{"compound": "In2WO6", "space_group": "P42/mnm", "method": "DFT (LDA)", "total magnetic moment per atom [μB per atom]": 0.00}
{"compound": "(210) CsLiMoO₄ surface", "space_group": "F4̄3m, No. 216", "method": "r2SCAN+rVV10", "surface energy σ [J m-2]": 0.46}
{"compound": "Ba₂HfOsO₆", "space_group": "Fm3̄m, No. 225", "method": "DFT (r2SCAN)", "volume [A^3/atom]": 13.7}
{"compound": "(101) NaLi₅Cu₄Be₅Sn₄SiS₂₀ surface", "space_group": "I4̄, No. 82", "method": "DFT (r2SCAN)", "remark": "may be polar", "surface energy σ [J m-2]": 0.61}
{"compound": "ordered Ba₀.₅Sr₀.₅F₂", "space_group": "P4/mmm, No. 123", "method": "hybrid DFT (HSE06)", "calculated direct gap E_g^dir [eV]": 8.75}
{"compound": "RaGeO₃", "space_group": "R3̄m, No. 166", "method": "DFT (r2SCAN)", "shear modulus of elasticity [GPa]": 73, "Young modulus [GPa]": 182}
{"compound": "Zn₁₅Co₁₆SiO₄₈", "space_group": "P1, No. 1", "method": "hybrid DFT (HSE06)", "calculated band gap E_g [eV]": 1.74}
{"compound": "(111) TaPd₉In₂ surface", "space_group": "P4/mmm, No. 123", "method": "DFT (r2SCAN)", "WF [eV]": 4.38}
{"compound": "SrAl₂O₄", "space_group": "Pnma, No. 62", "method": "DFT (r2SCAN)", "shear modulus of elasticity [GPa]": 111, "Young modulus [GPa]": 277}
{"compound": "MgNi", "space_group": "P4/nmm, No. 129", "method": "DFT (r2SCAN)", "volume [A^3/atom]": 15.0}
{"compound": "(110) PtCd surface", "space_group": "P4/mmm, No. 123", "method": "DFT (r2SCAN)", "WF [eV]": 4.42}
{"compound": "Ra2ScPaO6", "space_group": "Fm-3m", "method": "hybrid DFT (HSE06)", "calculated direct gap E_g^dir [eV]": 5.40}